CdRbF3 (Pm-3m, #221), -0.75% biaxial strain in the (110) plane
functional: RPBE
mean atomic volume: 19.0 Å^3/atom

B1 RbBr, -1.5% biaxial strain in the (110) plane
functional: GGA-PBEsol
static dielectric constant: 5.1
experimental value: unstrained RbBr (rock salt, Fm-3m): static permittivity 5

CsSbNb2O7 (P4/mmm, #123)
functional: GGA-PBEsol
direction-averaged hole mass mh (harmonic mean): 0.905 m0

LaMnPS (P4/nmm), at 4 GPa
functional: r2SCAN+rVV10
magnetization M: 0.47 μB/atom

MgGeN2 (R-3m)
functional: PET-MAD-S 1.6 (machine-learned potential)
mean atomic volume: 9.3 Å^3/atom

Li2As3 (C2/m)
functional: HSE06@PBE
calculated min. direct gap: 0.991 eV

zinc blende AlP, -3% uniaxial strain along [110]
functional: GGA-PBEsol
density: 2.389 g/cm³
average distance from each atom to its closest neighbor: 2.349 Å
min. Al–1NN distance: 2.349 Å
longest Al–neighbour distance in the first coordination sphere: 2.365 Å
mean strain normal to the load axis: 0.771 %
experimental value: unstrained AlP (cubic, F-43m): density 2.4 g/cm³ (300 K)

HgZnS2 (P4/mmm, #123)
functional: PET-MAD-S 1.6 (machine-learned potential)
remark: without LO-TO splitting
highest phonon wavenumber at q = 0 (without LO–TO splitting): 302 cm⁻¹

FeMnVTi (P4mm, #99)
functional: GGA-PBEsol
mean atomic volume: 12.0 Å^3/atom

SnNiCuAg (F-43m, #216)
functional: LDA
ΔHf: 0.04 eV/atom

B2 AuZn (Pm-3m)
functional: MS2
DOS within ~0.4 eV of EF: 0.237 states/eV per atom

TaLuLa2O7 (Cmmm, #65)
functional: SevenNet-0+D3(BJ) (machine-learned potential)
lowest optical phonon frequency at Γ (imaginary shown as negative): -130.5 cm⁻¹

Ni3CoGe2Si2 (Pm, #6)
functional: PET-OMat-S (machine-learned potential)
remark: without LO-TO splitting
highest phonon wavenumber at q = 0 (without LO–TO splitting): 378 cm⁻¹

Pb5C4Ge (R3m, #160)
functional: PW91
mean atomic volume: 22.5 Å^3/atom

MoWS4 (P-6m2, #187), +1.5% biaxial strain in the (0001) plane
functional: optB88-vdW
E_strained − E_unstrained: 6.832 meV atom⁻¹
average in-plane stress (tensile positive): 3.837 GPa

InGa6AlN8 (P-42m), -2.4% biaxial strain in the (001) plane
functional: GGA-PBE
E_strained − E_unstrained: 11.34 meV atom⁻¹
average in-plane stress (tensile positive): -6.013 GPa